Task: estimate the r2SCAN+rVV10 result for the reaction Si-O + NH3 → Si-NH2 + H-O of one molecule with one Si-O bond in Hf2Si2O5N2 with an amorphous structure (minimum encountered when sampling such bonds) (remark: barely checked against measurements; a learned potential made the glass; probably about 0.2 eV too low, to judge by coupled cluster on molecules; the search is unsure in glasses with a metal).
Answer: transition-state energy relative to the gas-phase molecule and pristine glass 0.43 eV

Q: What does rev-vdW-DF2 on r2SCAN+rVV10 geometries give for the reaction Si-O + NH3 → Si-NH2 + H-O of one molecule with one Si-O bond in Zn2SiO4 with an amorphous structure (for a representative 1.64 Å bond between the Si under attack (bound to 4 O) and the leaving-group O (bound to 1 Si and 2 Zn, at 121° and 125° to the bond)) (remark: barely checked against measurements; a learned potential made the glass; other bonds change too; probably about 0.2 eV too low, to judge by coupled cluster on molecules; the search is unsure in glasses with a metal; the highest of 2 saddles; a higher saddle may lie on the way)?
A: The transition-state energy relative to the gas-phase molecule and pristine glass is 2.46 eV.

Q: What does PBE0-D3(BJ) on r2SCAN+rVV10 geometries give for the reaction Zn-O + H2 → Zn-H + H-O of one molecule with one Zn-O bond in InGaZnO4 with an amorphous structure (one Zn–O bond (2.05 Å, chosen for a low saddle-point energy), Zn under attack 4-fold coordinated by O, leaving O shared by 2 Ga and 2 Zn at 99°, 113° and 126° to the bond) (remark: barely checked against measurements; a learned potential made the glass; other bonds change too; probably about 0.2 eV too low, to judge by coupled cluster on molecules; the search is unsure in glasses with a metal; reducing the cations instead may be far more favourable)?
A: The transition-state energy relative to the gas-phase molecule and pristine glass is 0.90 eV and the transition-state energy above the molecule's lowest state beside the bond is 1.02 eV.

Task: estimate the r2SCAN+rVV10 result for the reaction Si-O + HCl → Si-Cl + H-O of one molecule with one Si-O bond in HfSiO4 with an amorphous structure (single typical site: bond length 1.62 Å, Si under attack with 4 O neighbors, departing O with 2 Si neighbors and a bond angle of 138°) (remark: barely checked against measurements; a learned potential made the glass; other bonds change too; probably about 0.2 eV too low, to judge by coupled cluster on molecules; the search is unsure in glasses with a metal; the attacked bond doesn't fully break).
Answer: transition-state energy relative to the gas-phase molecule and pristine glass 1.72 eV

Task: estimate the RPBE//r2SCAN+rVV10 result for the reaction InCl3(g) → InCl2* + Cl* (dissociative adsorption; the two halves go to neighbouring atoms of two dimers in one row) at whichever two nearby dimer atoms give the lowest path (bare Si and bare Si) on 2×1-reconstructed clean Si(001) (2.36 nm² simulation cell) (remark: r2SCAN+rVV10 missed its lab check on barriers; a barrierless path may exist; a higher saddle may lie on the way; a lower path may exist; a state with two lone dangling bonds may have a lower, spin-polarized form; other bonds change too; the saddle covers only a later part of the step; the saddle may be that of another motion).
Answer: saddle-point energy relative to the separated reactants -2.36 eV and overall barrier height, largest energy difference between any state and a later, higher one 0.00 eV

Task: estimate the HSE06-D3(BJ)//r2SCAN+rVV10 result for the reaction CH3(g) + H* → CH4(g) (abstraction by a radical) at a surface N adatom on H-passivated InN(0001) (2×2) surface with N adatoms (1.30 nm² simulation cell) (remark: r2SCAN+rVV10 missed its lab check on barriers; a higher saddle may lie on the way; the barrier may be largely the molecule's release from another site).
Answer: saddle-point energy relative to the separated reactants 0.31 eV and ΔE‡_rev (adsorbed products) 0.32 eV

Task: estimate the r2SCAN+rVV10 result for the reaction CCTBA → CO* + C11H10Co2O5* (dissociative adsorption) on bare Al(111) (1.10 nm² cell) (remark: this method missed its lab check on barriers).
Answer: saddle-point energy relative to the separated reactants 0.06 eV and Ea,rev 0.32 eV

Task: estimate the rev-vdW-DF2//r2SCAN+rVV10 result for the reaction NH3(g) → NH2* + H* (dissociative adsorption) at two neighbouring top atoms (bare C and bare C) on otherwise H-terminated diamond (111) surface (0.88 nm² simulation cell) (remark: r2SCAN+rVV10 missed its lab check on barriers; a spin crossing wasn't calculated; a structure isn't fully relaxed; its electronic state is in doubt).
Answer: saddle-point energy relative to the separated reactants 0.19 eV

Q: What does HSE06-D3(BJ)//r2SCAN+rVV10 give for the etch step Cl(g) → Cl (on its neighbour Si), with none of the surface's bonds parted (the first reaction of Cl• near the Si-Si back bond of (*GeCl)(*Si)2SiCl) on Si0.5Ge0.5(100) (2×1) reconstruction with one Cl on each atom of the dimers (near the site: one Si atom starts bonded to Si at 2.35, Ge at 2.38, Ge at 2.40, Ge at 2.40 Å, 1.22 nm² cell) (remark: this method missed its lab check on barriers; another bond may react more easily; its electronic state is in doubt; one random arrangement of the alloy; semilocal DFT tends to lower or remove radicals' barriers; the etchant has already bound at the start; the saddle may be that of another motion; without the halogen atom's spin-orbit coupling)?
A: The transition-state energy vs. reactants at infinite separation is -1.31 eV.

Task: estimate the rev-vdW-DF2 on r2SCAN+rVV10 geometries result for the reaction Ge-Se + H2O → Ge-OH + H-Se of one molecule with one Ge-Se bond in amorphous GeSe2 (lowest found in a search over such bonds) (remark: barely checked against measurements; a learned potential made the glass; probably about 0.2 eV too low, to judge by coupled cluster on molecules).
Answer: transition-state energy relative to the gas-phase molecule and pristine glass 0.20 eV

Task: estimate the RPBE//r2SCAN+rVV10 result for the reaction N-AlEt2* + NH3 + NH3 → N-AlEt(NH2)* + C2H6 + NH3 (co-reactant's ligand exchange; following N-H* + AlEt3 → N-AlEt2* + C2H6; the grafted Al is bonded to one N and two NH2 of the surface) on (0001) face of β-Si3N4 bearing 6.0 NH2 and 6.0 NH per 100 Å² (computational cell spanning 1.50 nm^2) (remark: r2SCAN+rVV10 missed its lab check on barriers).
Answer: relative energy of the TS (separated reactants = 0) 0.30 eV and ΔE‡_rev (adsorbed products → TS) 1.48 eV

Task: estimate the rev-vdW-DF2 on r2SCAN+rVV10 geometries result for the reaction La-O + H2O → La-OH + H-O of one molecule with one La-O bond in La2O3 with an amorphous structure (minimum encountered when sampling such bonds) (remark: barely checked against measurements; a learned potential made the glass; probably about 0.2 eV too low, to judge by coupled cluster on molecules; the search is unsure in glasses with a metal; the molecule may have easier ways to react; the attacked bond doesn't fully break).
Answer: transition-state energy relative to the gas-phase molecule and pristine glass -1.30 eV

Task: estimate the r2SCAN+rVV10 result for the reaction Si-O + CH3OH → Si-OCH3 + H-O of one molecule with one Si-O bond in Si22C22O33H66 supercell representing low-k OSG (SiCOH) with one terminal methyl per Si (site selected as typical, Si–O distance 1.62 Å, first shell of 3 O and 1 C for the attacked Si and 2 Si for the leaving O, Si–O–Si = 132°) (remark: barely checked against measurements; the glass is a bond-switching model; probably about 0.2 eV too low, to judge by coupled cluster on molecules).
Answer: transition-state energy relative to the gas-phase molecule and pristine glass 1.47 eV and transition-state energy above the molecule's lowest state beside the bond 2.03 eV

Q: What does rev-vdW-DF2 on r2SCAN+rVV10 geometries give for the reaction Si-N + HBr → Si-Br + H-N of one molecule with one Si-N bond in amorphous Si4O5N2 (at one 1.75 Å bond picked for a low transition state, with the attacked Si bonded to 2 O and 2 N, and the leaving N to 3 Si at angles of 115° and 129° to the bond) (remark: barely checked against measurements; a learned potential made the glass; probably about 0.2 eV too low, to judge by coupled cluster on molecules; the attacked bond doesn't fully break)?
A: The transition-state energy relative to the gas-phase molecule and pristine glass is 0.03 eV and the transition-state energy above the molecule's lowest state beside the bond is 0.41 eV.

Task: estimate the r2SCAN+rVV10 result for the reaction P=O + HCl → P(Cl)-OH of one molecule with one P=O bond in phosphosilicate glass with one P to eight Si (modelled as Si32P4O74) (at one 1.45 Å bond picked as typical, with the attacked P bonded to O at 1.45, O at 1.57, O at 1.58 and O at 1.58 Å, and the double bond's O to 1 P) (remark: barely checked against measurements; the glass is a bond-switching model; probably about 0.2 eV too low, to judge by coupled cluster on molecules).
Answer: transition-state energy relative to the gas-phase molecule and pristine glass 1.42 eV and transition-state energy above the molecule's lowest state beside the bond 1.63 eV

Task: estimate the rev-vdW-DF2 on r2SCAN+rVV10 geometries result for the reaction Si-CH3 + CH3OH → Si-OCH3 + CH4 of one molecule with one Si-CH3 bond in a-SiC:H (42 at.% H, Si40C44H60) (minimum encountered when sampling such bonds) (remark: barely checked against measurements; the glass is a bond-switching model; probably about 0.2 eV too low, to judge by coupled cluster on molecules).
Answer: transition-state energy relative to the gas-phase molecule and pristine glass 1.61 eV

Q: What does rev-vdW-DF2 on r2SCAN+rVV10 geometries give for the reaction Si-H + NH3 → Si-NH2 + H2 of one molecule with one Si-H bond in hydrogenated amorphous silicon, with 10% H (modelled as H12Si108) (at one 1.51 Å bond picked for a low product, with the attacked Si bonded to 1 H and 3 Si, and the leaving H to 1 Si) (remark: barely checked against measurements; a learned potential made the glass; some cells of the glass have a lower form; probably about 0.2 eV too low, to judge by coupled cluster on molecules; the highest of 2 saddles)?
A: The transition-state energy relative to the gas-phase molecule and pristine glass is 0.73 eV.

Q: What does PBE0-D3(BJ) on r2SCAN+rVV10 geometries give for the reaction Si-O + NH3 → Si-NH2 + H-O of one molecule with one Si-O bond in amorphous SiO2 of low density (at one 1.63 Å bond picked for a low transition state, with the attacked Si bonded to 4 O, and the leaving O to 2 Si at an angle of 125° to the bond) (remark: barely checked against measurements; the glass is a bond-switching model; probably about 0.2 eV too low, to judge by coupled cluster on molecules)?
A: The transition-state energy relative to the gas-phase molecule and pristine glass is 0.66 eV and the transition-state energy above the molecule's lowest state beside the bond is 1.51 eV.

Q: What does r2SCAN+rVV10 give for the reaction Si-O + CH3OH → Si-OCH3 + H-O of one molecule with one Si-O bond in carbon-bridged OSG (SiCOH) with bridging CH2:O = 1:3 (model Si32C16O48H32) (single typical site: bond length 1.62 Å, Si under attack with 4 O neighbors, departing O with 2 Si neighbors and a bond angle of 128°) (remark: barely checked against measurements; the glass is a bond-switching model; probably about 0.2 eV too low, to judge by coupled cluster on molecules)?
A: The transition-state energy relative to the gas-phase molecule and pristine glass is 1.68 eV and the transition-state energy above the molecule's lowest state beside the bond is 2.27 eV.

Task: estimate the PBE0-D3(BJ) on r2SCAN+rVV10 geometries result for the reaction Si-H + H2 → Si-H + H2 of one molecule with one Si-H bond in amorphous Si46N32C26H28 (SiCN:H, [H] = 21 at.%) (one 1.49 Å bond chosen for a low-energy saddle point, first coordination shell 1 H + 1 N + 2 C around the attacked Si and 1 Si around the leaving H) (remark: barely checked against measurements; the glass is a bond-switching model; other bonds change too; this glass's gap and easiest reactions may be those of defects; probably about 0.2 eV too low, to judge by coupled cluster on molecules).
Answer: transition-state energy relative to the gas-phase molecule and pristine glass 2.11 eV and transition-state energy above the molecule's lowest state beside the bond 2.28 eV

Q: What does r2SCAN on r2SCAN+rVV10 geometries give for the reaction Ga-O + H2 → Ga-H + H-O of one molecule with one Ga-O bond in Ga2O3 with an amorphous structure (single typical site: bond length 1.87 Å, Ga under attack with 4 O neighbors, departing O with 3 Ga neighbors and angles to the bond of 111° and 121°) (remark: barely checked against measurements; a learned potential made the glass; other bonds change too; probably about 0.2 eV too low, to judge by coupled cluster on molecules; the search is unsure in glasses with a metal; reducing the cations instead may be far more favourable)?
A: The transition-state energy relative to the gas-phase molecule and pristine glass is 2.37 eV and the transition-state energy above the molecule's lowest state beside the bond is 1.24 eV.

Q: What does rev-vdW-DF2//r2SCAN+rVV10 give for the ligand transfer F* + Al(CH3)3 → CH3* + AlF(CH3)2, which hands CH3 to a top In atom (originally bonded to 3 O and 3 F; already with 2 CH3 in place of as many F; already 2.7 Å from its original site) on F-covered bixbyite In2O3(111) with 3.4 F atoms per nm² (in-plane supercell area: 1.78 nm2) (remark: r2SCAN+rVV10 missed its lab check on barriers; a higher saddle may lie on the way)?
A: The transition-state energy vs. reactants at infinite separation is -0.91 eV.

Task: estimate the r2SCAN+rVV10 result for the reaction Hf-O + NH3 → Hf-NH2 + H-O of one molecule with one Hf-O bond in amorphous HfAl2O5 (at one 1.96 Å bond picked for a low product, with the attacked Hf bonded to 6 O, and the leaving O to 2 Hf at an angle of 139° to the bond) (remark: barely checked against measurements; a learned potential made the glass; other bonds change too; probably about 0.2 eV too low, to judge by coupled cluster on molecules; the search is unsure in glasses with a metal; leaves out any barrier to the bond's final parting).
Answer: transition-state energy relative to the gas-phase molecule and pristine glass 1.86 eV

Q: What does PBE0-D3(BJ) on r2SCAN+rVV10 geometries give for the reaction Si-O + CH3OH → Si-OCH3 + H-O of one molecule with one Si-O bond in amorphous SiOCN with 11% H (modelled as Si40O40N18C10H14) (at one 1.63 Å bond picked for a low transition state, with the attacked Si bonded to 4 O, and the leaving O to 2 Si at an angle of 144° to the bond) (remark: barely checked against measurements; the glass is a bond-switching model; probably about 0.2 eV too low, to judge by coupled cluster on molecules)?
A: The transition-state energy relative to the gas-phase molecule and pristine glass is 0.14 eV and the transition-state energy above the molecule's lowest state beside the bond is 0.94 eV.

Task: estimate the rev-vdW-DF2//r2SCAN+rVV10 result for the reaction CoCp(CO)2 → Co(C5H5)(CO)* + CO* (dissociative adsorption) on pristine Cu(100) surface (1.01 nm² simulation cell) (remark: r2SCAN+rVV10 missed its lab check on barriers; a higher saddle may lie on the way; a structure isn't fully relaxed).
Answer: saddle-point energy relative to the separated reactants -0.99 eV and Ea,rev 0.41 eV

Task: estimate the rev-vdW-DF2 on r2SCAN+rVV10 geometries result for the reaction Si-O + H2 → Si-H + H-O of one molecule with one Si-O bond in a-SiOₓ (x = 1.75, Si40O70 model) (single typical site: bond length 1.62 Å, Si under attack with 4 O neighbors, departing O with 2 Si neighbors and a bond angle of 125°) (remark: barely checked against measurements; the glass is a bond-switching model; probably about 0.2 eV too low, to judge by coupled cluster on molecules).
Answer: transition-state energy relative to the gas-phase molecule and pristine glass 2.62 eV and transition-state energy above the molecule's lowest state beside the bond 2.11 eV

Task: estimate the PBE0-D3(BJ) on r2SCAN+rVV10 geometries result for the reaction Zr-O + CH3OH → Zr-OCH3 + H-O of one molecule with one Zr-O bond in ZrO2 with an amorphous structure (2.18 Å bond (low-product choice), Zr attacked with 6 O neighbours, leaving O with 4 Zr neighbours at 100°, 103° and 106° to the bond) (remark: barely checked against measurements; a learned potential made the glass; other bonds change too; probably about 0.2 eV too low, to judge by coupled cluster on molecules; the search is unsure in glasses with a metal; the attacked bond doesn't fully break).
Answer: transition-state energy relative to the gas-phase molecule and pristine glass 1.81 eV and transition-state energy above the molecule's lowest state beside the bond 1.43 eV

Q: What does PBE0-D3(BJ) on r2SCAN+rVV10 geometries give for the reaction Si-CH3 + CH3OH → Si-OCH3 + CH4 of one molecule with one Si-CH3 bond in organosilica glass (SiCOH) with Si:CH3 = 3:1 (model composition Si30C10O55H30) (typical single bond (1.83 Å), attacked Si coordinated by O (1.61, 1.63, 1.65 Å) and C (1.83 Å), leaving C with 3 H and 1 Si neighbours at 110°, 111° and 112° to the bond) (remark: barely checked against measurements; the glass is a bond-switching model; probably about 0.2 eV too low, to judge by coupled cluster on molecules)?
A: The transition-state energy relative to the gas-phase molecule and pristine glass is 1.79 eV and the transition-state energy above the molecule's lowest state beside the bond is 2.23 eV.

Q: What does r2SCAN+rVV10 give for the reaction W-O + H2S → W-SH + H-O of one molecule with one W-O bond in WO3 with an amorphous structure (single typical site: bond length 1.93 Å, W under attack with 6 O neighbors, departing O with 2 W neighbors and a bond angle of 109°) (remark: barely checked against measurements; a learned potential made the glass; its cells are open ones, with large voids; probably about 0.2 eV too low, to judge by coupled cluster on molecules; the search is unsure in glasses with a metal; the attacked bond doesn't fully break; a higher saddle may lie on the way)?
A: The transition-state energy relative to the gas-phase molecule and pristine glass is 0.64 eV and the transition-state energy above the molecule's lowest state beside the bond is 1.15 eV.

Q: What does rev-vdW-DF2//r2SCAN+rVV10 give for the etch step I(g) → I (on its neighbour Ge), with the surface's Ge-Ge (the named bond) parted, and Ge-H formed (the first reaction of I• near the Ge-Ge dimer bond of (*Ge)2(*GeH)GeI) on germanium (100)-(2×1) with a single hydrogen on each dimer atom (in-plane supercell area: 1.28 nm2) (remark: r2SCAN+rVV10 missed its lab check on barriers; a barrierless path may exist; another bond may react more easily; semilocal DFT tends to lower or remove radicals' barriers; without the halogen atom's spin-orbit coupling)?
A: The transition-state energy vs. reactants at infinite separation is -0.87 eV.

Q: What does rev-vdW-DF2 on r2SCAN+rVV10 geometries give for the reaction Mg-O + NH3 → Mg-NH2 + H-O of one molecule with one Mg-O bond in CaMgSi2O6 with an amorphous structure (minimum encountered when sampling such bonds) (remark: barely checked against measurements; a learned potential made the glass; probably about 0.2 eV too low, to judge by coupled cluster on molecules; the search is unsure in glasses with a metal; not counting bonds whose product is barely a minimum)?
A: The transition-state energy relative to the gas-phase molecule and pristine glass is 1.03 eV.

Task: estimate the r2SCAN on r2SCAN+rVV10 geometries result for the reaction C-C + HBr → C-Br + H-C of one molecule with one C-C bond in hydrogenated amorphous carbon (a-C:H, 36 at.% H, C96H54 cell) (typical single bond, r = 1.57 Å, attacked C (1 H, 3 C), leaving C (4 C, at 98°, 104° and 121° to the bond)) (remark: barely checked against measurements; the glass is a bond-switching model; probably about 0.2 eV too low, to judge by coupled cluster on molecules; the highest of 2 saddles; the product is barely a minimum).
Answer: transition-state energy relative to the gas-phase molecule and pristine glass 4.53 eV and transition-state energy above the molecule's lowest state beside the bond 2.74 eV